Computed values

Crystal	Space group	Case	Functional	Calculated energy gap [eV]
La2YCu3O6(110) surface	C2/m, monoclinic	t_film = 3.6 Å	DFT (LDA)	1.79
PdGeBi	C2/m	(001) surface, 15.0 Å film	optPBE-vdW	0.00
IrRhAl4	-	(010)-oriented film, approximately 7 Å thick, indexed in the unit cell of the ordered structure	DFT-HSE06	0.00
Pd2SnSe3	P-3m1, trigonal	-	DFT-HSE06	0.00
Sb16Te5Se	P2/m	-	HSEsol	0.00
211 MAX phase Hf2AlC	-	-	r²SCAN+SOC	0.00
Co2AgCu	I4/mmm	-	DFT-PBEsol	0.00
HgPb2Br4(110) surface	C2/m, monoclinic	t_film = 4.2 Å	HSEsol	3.08
W6Ni7	R-3m, rhombohedral	-	DFT-HSE06	0.00
TiPt3(100) surface	I4/mmm, tetragonal	t_film = 3.9 Å	DFT-r2SCAN	0.00
Ba2AuO4	I4/mmm, tetragonal	-	DFT-HSE06	0.00
ordered Sn0.25Ge0.5Si0.25C	I-4, tetragonal	-	HSE12	2.63
Mg6Y2Zr(10-10) surface	P6/mmm, hexagonal	t_film = 7.7 Å	DFT-HSE06	0.00
RbKTeBr4I2	Cm, monoclinic	-	MGGAC	2.39
Ir6Al2B(111) surface	Fm-3m, cubic	t_film = 4.5 Å	r²SCAN+rVV10	0.00
CuSnSbSe3	P2_1/m, monoclinic	-	DFT-HSE06	0.69